Calculations on a (311)-oriented Cu3Au-type VPt3 surface (7.0 Å film) with PBEsol yield a net magnetic moment μ of 0.1 Bohr magnetons per atom.

Calculations on a (100)-oriented LaNi9In2 surface in P4/mbm, tetragonal (12.3 Å film) with HSE06 yield a net magnetic moment μ of 0.5 Bohr magnetons per atom.

Calculations on MnSbO4 in P2/c, monoclinic with optB86b-vdW+U+SOC yield a net magnetic moment μ of 0.7 Bohr magnetons per atom.

Calculations on a (10-10)-oriented VAl5 surface in P6322, hexagonal (4.2 Å film) with r2SCAN yield a net magnetic moment μ of 0.5 Bohr magnetons per atom.

Calculations on PdNiCu2 in R-3m with WC yield a net magnetic moment μ of 0.0 Bohr magnetons per atom.

With HISS, we obtain for Fe4IrAl5 in P4/mmm, tetragonal (remark: doubtful: the run may have ended in a false, metastable or unconverged electronic or spin state) a net magnetic moment μ of 0.8 Bohr magnetons per atom.

Calculations on Zr4Co3NiGe4 in I-42m, tetragonal with PBEsol yield a net magnetic moment μ of 0.1 Bohr magnetons per atom.

With r2SCAN+rVV10, we obtain for the (10-10) surface of BaMnP2Se8 in P-3 (5.3 Å film) (remark: doubtful) a net magnetic moment μ of 0.3 Bohr magnetons per atom.

With LDA, we obtain for Mn3Ga2Al in Cmmm, orthorhombic a net magnetic moment μ of 1.2 Bohr magnetons per atom.

Calculations on a (10-10)-oriented CoNi2Cu2 surface in P-3m1, trigonal (8.6 Å film) with vdW-DF-cx yield a net magnetic moment μ of 0.6 Bohr magnetons per atom.

Calculations on a (311)-oriented Mn3Ge surface in Pm-3m, cubic (6.5 Å film) with PBEsol (remark: doubtful) yield a net magnetic moment μ of 0.7 Bohr magnetons per atom.

Calculations on a (100)-oriented HfVO4 surface in C2/m, monoclinic (6.0 Å film) with r2SCAN yield a net magnetic moment μ of 0.2 Bohr magnetons per atom.

Calculations on a (010)-oriented Sc2Mn2Ga2C surface in C2/m, monoclinic (6.6 Å film) with HSE06 yield a net magnetic moment μ of 1.0 Bohr magnetons per atom.

With r2SCAN, we obtain for a (010)-oriented Mn3Fe2Co surface in Cmm2, orthorhombic (3.9 Å film) a net magnetic moment μ of 3.4 Bohr magnetons per atom.

With HSE06, we obtain for the (100) surface of KMnCl3 in P4/mbm (6.9 Å film) (remark: not the ground state) a net magnetic moment μ of 1.0 Bohr magnetons per atom.

With r2SCAN, we obtain for a (10-11)-oriented Fe8Al3 surface in R-3m, rhombohedral (6.9 Å film) a net magnetic moment μ of 1.9 Bohr magnetons per atom.

Calculations on the (110) surface of FeCr2Se4 in C2/m (6.8 Å film) with LDA yield a net magnetic moment μ of 1.0 Bohr magnetons per atom.

With N12, we obtain for a two-dimensional structure of CrPd2O6 in C2/m, monoclinic (3 layers) a net magnetic moment μ of 0.2 Bohr magnetons per atom.

Calculations on the (010) surface of TlMnCl3 in Pnma (3.8 Å film) with HSE06 yield a net magnetic moment μ of 1.0 Bohr magnetons per atom.

With PBEsol, we obtain for a (110)-oriented Mn2CoSn surface in F-43m, cubic (8.4 Å film) (remark: doubtful: the cells may be in different spin or electronic states, so their differences needn't come from the stated change) a net magnetic moment μ of 2.0 Bohr magnetons per atom.

Calculations on a (10-10)-oriented CsVI3 surface in P63/mmc, hexagonal (20.7 Å film) with PBEsol (remark: not the ground state) yield a net magnetic moment μ of 0.6 Bohr magnetons per atom.

Calculations on a (001)-oriented MgEr2 surface in I4/mmm, tetragonal (6.6 Å film) with WC yield a net magnetic moment μ of 1.5 Bohr magnetons per atom.

With rVV10+SOC, we obtain for a two-dimensional structure of CrSeBr in Pmmn, orthorhombic (1 layer) a net magnetic moment μ of 1.0 Bohr magnetons per atom.

With LDA, we obtain for VPt2S4Te2 in C2/m a net magnetic moment μ of 0.1 Bohr magnetons per atom.